DFT results

crystal, case, theory, result
"F-terminated Si(100)-(2×1), one F per dimer atom", "etch step (*Si)CF3 + F(g) → *Si• + CF4(g) (F• breaking the last C-Si back bond, from the C side; once the site has reacted with 2 F2; C in place of the reacting Si atom), 1.18 nm² surface cell", r²SCAN+rVV10, ZPE contribution to the adsorption energy of the unreacted adsorbed state 0 eV; zero-point contribution to the reaction energy with reactants and products both at infinite separation 0.07 eV
"Ge(100)-(2×1), with one I on each dimer atom", "etch step (*Ge)2(*GeI)GeI + Cl2(g) → (*Ge)2GeICl + *GeICl (Cl2 breaking the Ge-Ge dimer bond), 1.28 nm² cell", r²SCAN+rVV10, ZPE contribution to the adsorption energy of the unreacted adsorbed state 0.01 eV; ZPE correction to the reaction energy (separated reactants → product) 0.02 eV